With r²SCAN, we obtain for Cs$_{2}$K$_{4}$Cu$_{2}$O$_{5}$ (No. 12) a formation energy per atom of -1.18 eV atom⁻¹.